amorphous Ba/Ti-doped Ta₂O₅ (12 cation % Ba and 6 cation % Ti) was studied in r2SCAN meta-GGA (remark: a learned potential made the glass), where its static k value equals 18.641. Within r2SCAN meta-GGA, non-crystalline SiAlLaOxNy (Si:Al:La = 65:27:8, O:N = 47:53) (remark: a learned potential made the glass) is found to have a static k value of 9.071. Within r2SCAN meta-GGA, amorphous Si50Sr32Zr18 oxynitride with 35% N (remark: a learned potential made the glass) is found to have a static k value of 12.488. non-crystalline Ge0.24Sb0.28Te0.23Se0.25 was studied in r2SCAN meta-GGA (remark: a learned potential made the glass), where its static k value equals 30.912. Within r2SCAN meta-GGA, amorphous Si89La11 oxynitride with 6% N (remark: a learned potential made the glass) is found to have a static k value of 6.187. Within r2SCAN meta-GGA, non-crystalline B0.64Al0.36O1.5 (remark: a learned potential made the glass) is found to have a static k value of 4.826. Within r2SCAN meta-GGA, amorphous As19Ge16Se65 (remark: a learned potential made the glass) is found to have a static k value of 8.381. Within r2SCAN meta-GGA, amorphous In56Zn23Sn21 oxide (remark: a learned potential made the glass) is found to have a static k value of 15.543. Within r2SCAN meta-GGA, non-crystalline Al0.69Si0.23La0.08O1.615 (remark: a learned potential made the glass) is found to have a static k value of 8.565. Within r2SCAN meta-GGA, amorphous Ge7S85Te8 (remark: a learned potential made the glass) is found to have a static k value of 5.626. non-crystalline Zn0.78Hf0.22O1.22 was studied in r2SCAN meta-GGA (remark: a learned potential made the glass), where its static k value equals 15.806. non-crystalline Ge0.28Te0.26Se0.46 was studied in r2SCAN meta-GGA (remark: a learned potential made the glass), where its static k value equals 13.258. non-crystalline Ge0.31Se0.33S0.36 was studied in r2SCAN meta-GGA (remark: a learned potential made the glass), where its static k value equals 6.703. non-crystalline Ag0.23Si0.26Se0.51 was studied in r2SCAN meta-GGA (remark: a learned potential made the glass), where its static k value equals 11.517. non-crystalline Si0.81P0.19O2.095 was studied in r2SCAN meta-GGA (remark: a learned potential made the glass), where its static k value equals 4.049. Within r2SCAN meta-GGA, non-crystalline In0.62Zn0.29Ge0.09O1.4 (remark: a learned potential made the glass) is found to have a static k value of 14.165.